Calculated properties

- Fm-3m CaF2(111) on F-43m GaAs(111)B, fit 2: r2SCAN+rVV10 with HSE06 band edges valence offset (film less substrate) -5.11 eV, conduction offset (film less substrate) 3.07 eV
- film of face-centered cubic Ag(100) on orthorhombic PbO(100): r2SCAN+rVV10 with HSE06 band edges (remark: this method failed a lab check: a barrier's change between two metals on one substrate) electron barrier 0.798 eV, hole barrier 2.10 eV; vs observed: Ag on PbO: Schottky barrier for electrons = 0.95 eV (300 K, n-type, highest reported value)
- monoclinic Co₂Al₉(001) on top of tetragonal GeO₂(100): r2SCAN+rVV10 shortest distance across 1.74 Å, interface dipole -1.65 eV
- cubic PbSe(100)/cubic In₂O₃(100) heterointerface: r2SCAN+rVV10 with HSE06 band edges valence offset (film less substrate) 3.09 eV, conduction offset (film less substrate) 0.798 eV
- monoclinic BiO₂(11-1) on top of cubic CdTe(110): r2SCAN+rVV10 work of separation 0.680 J/m², shortest distance across 2.08 Å, interface dipole -0.208 eV
- cubic ZnS(110)/cubic RuS₂(100) heterointerface: r2SCAN+rVV10 with HSE06 band edges valence offset (film less substrate) -0.413 eV, conduction offset (film less substrate) 1.24 eV
- cubic CaF₂(111) on top of rhombohedral RbLaO₂(0001): r2SCAN+rVV10 work of separation 0.173 J/m², shortest distance across 3.21 Å, interface dipole 0.102 eV
- In₀.₃₁₂₅Ga₀.₆₈₇₅As₀.₃₁₂₅Sb₀.₆₈₇₅/AlSb₀.₈₇₅As₀.₁₂₅ heterojunction (substrate: GaSb(001)): HSE06 + spin-orbit coupling hole barrier from the first layer into the second 0.397 eV, calculated second layer's gap 1.51 eV
- film of cubic Ir(100) on cubic BaSnO₃(100): r2SCAN+rVV10 with HSE06 band edges (remark: this method failed a lab check: a barrier's change between two metals on one substrate) electron barrier -0.601 eV, hole barrier 3.19 eV
- trigonal NaSi₂N₃ (No. 144): r2SCAN bulk modulus 183 GPa
- P63/mmc PdTe(10-10) on R-3m CdCl2(0001): r2SCAN+rVV10 with HSE06 band edges (remark: this method failed a lab check: a barrier's change between two metals on one substrate) electron barrier 0.949 eV, hole barrier 3.91 eV
- tetragonal Ba₂ZrO₄(001)/anti-Ruddlesden-Popper Ca₄P₂O(001) heterointerface: r2SCAN+rVV10 with HSE06 band edges valence offset (film less substrate) -2.45 eV, conduction offset (film less substrate) 0.128 eV
- tetragonal YSi₂(001) on top of marcasite-type NiSb₂(101): r2SCAN+rVV10 work of separation 1.31 J/m², shortest distance across 2.20 Å, contact potential -0.162 eV
- B1 NaI(100)/half-Heusler YPtSb(100) heterointerface, coincidence cell 2: r2SCAN+rVV10 with HSE06 band edges valence offset (film less substrate) -3.51 eV, conduction offset (film less substrate) 0.313 eV
- monoclinic PbY₂SnTa₂O₁₂ (No. 13): r2SCAN electronic permittivity by r2SCAN 4.69
- CrMo on an amorphous HfO₂ substrate: r2SCAN (remark: a learned potential made the glass; this method failed a lab check: effective work function on HfO₂) effective work function 3.87 eV
- cubic CaS(100)/orthorhombic Na₂PtO₂(001) heterointerface: r2SCAN+rVV10 with HSE06 band edges valence offset (film less substrate) -0.753 eV, conduction offset (film less substrate) -0.546 eV
- cubic AlP(110) on top of rhombohedral Y₆WO₁₂(11-20): r2SCAN+rVV10 work of separation 0.779 J/m², shortest distance across 1.72 Å, interface dipole 1.34 eV
- Fm-3m Co2MnSi(110) on Fm-3m MgSe(100): r2SCAN+rVV10 shortest distance across 2.62 Å, interface dipole 1.43 eV
- cubic CaF₂(111) on top of tetragonal BaTiO₃(100): r2SCAN+rVV10 work of separation 0.806 J/m², shortest distance across 2.01 Å, interface dipole -0.675 eV
- fcc Pt(100) on top of cubic C(100): r2SCAN+rVV10 shortest distance across 2.03 Å
- monoclinic ZnWO₄(010) on top of monoclinic Ag₂SiS₃(001): r2SCAN+rVV10 work of separation 0.461 J/m², shortest distance across 2.48 Å, interface dipole 0.0340 eV
- Al₀.₃₁₂₅In₀.₆₈₇₅As/Ga₀.₅In₀.₅Sb heterojunction (substrate: GaSb(001)): HSE06 + spin-orbit coupling electron barrier from the first layer into the second 0.404 eV, hole barrier from the first layer into the second -0.781 eV, calculated first layer's gap 0.704 eV, calculated second layer's gap 0.328 eV
- Fm-3m ZrC(100) on Pmmn CuTe(001): r2SCAN+rVV10 work of separation 0.500 J/m², shortest distance across 3.24 Å, contact potential -0.598 eV
- rhombohedral KLuS₂(10-14) on top of rhombohedral RbLuS₂(10-14): r2SCAN+rVV10 work of separation 1.09 J/m², shortest distance across 2.69 Å, interface dipole 0.192 eV
- Ga₀.₁₂₅In₀.₈₇₅As/Al₀.₆₂₅Ga₀.₃₇₅As₀.₆₂₅Sb₀.₃₇₅ heterojunction (substrate: In₀.₃₇₅Al₀.₆₂₅As(001)): HSE06 + spin-orbit coupling electron barrier from the first layer into the second 1.11 eV, hole barrier from the first layer into the second 0.114 eV, calculated first layer's gap 0.376 eV, calculated second layer's gap 1.60 eV
- cubic TiC(100) on top of hexagonal TaB₂(10-12): r2SCAN+rVV10 work of separation 3.91 J/m², shortest distance across 1.68 Å, contact potential 0.464 eV
- film of cubic VN(100) on rock-salt MgO(100), coincidence cell 2: r2SCAN+rVV10 with HSE06 band edges (remark: this method failed a lab check: a barrier's change between two metals on one substrate) electron barrier 3.43 eV, hole barrier 3.26 eV
- In0.25Ga0.75As0.3125Sb0.6875/In0.5625Al0.4375As0.5Sb0.5 on InAs(001): HSE06 + spin-orbit coupling electron barrier from the first layer into the second 0.261 eV, hole barrier from the first layer into the second 0.321 eV, calculated first layer's gap 0.336 eV, calculated second layer's gap 0.919 eV
- β-Ga1.75Al0.25O3/β-Ga1.25Al0.75O3 heterojunction (substrate: β-Ga1.25Al0.75O3(−201)): a dielectric-dependent hybrid + spin-orbit coupling electron barrier from the first layer into the second 0.410 eV, calculated first layer's gap 5.42 eV, calculated second layer's gap 5.95 eV
- CrB-type ScSi (Cmcm): r2SCAN volume 18.1 Å³/atom
- trigonal Al₅MoO₉ (No. 147): r2SCAN density 4.66 g/cm³, energy above competing phases 19 meV/atom, cohesive energy 6.33 eV/atom